| Formula | Space group | Case | Functional | Remark | Result |
|---|---|---|---|---|---|
| MgHfGeO5 | Cmc21 | - | DFT (r2SCAN) | - | average distance d_avg from Hf to the 6 nearest atoms 2.079 angstrom |
| TaW2MoN4 | Amm2 | - | PET-MAD-S 1.6 (machine-learned potential) | without LO-TO splitting | highest Γ-point phonon frequency 591 1/cm |
| HfTa3Pt8 | Immm | - | DFT (PBEsol) | - | average DOS within approximately ±0.4 eV of the Fermi level 0.344 states/eV per atom; Voigt–Reuss–Hill shear modulus 83.01 GPa; Young's modulus E in the Hill approximation 225.0 GPa; highest Gamma-point phonon wavenumber of the calculated cell 178.9 1/cm; ν (Hill average) 0.355; vL (polycrystal) 4.350 km/s |
| BAl2N3 | Cc | -2% biaxial strain in the (100) plane | hybrid DFT (HSE06) | - | calculated minimum direct band gap 4.616 eV |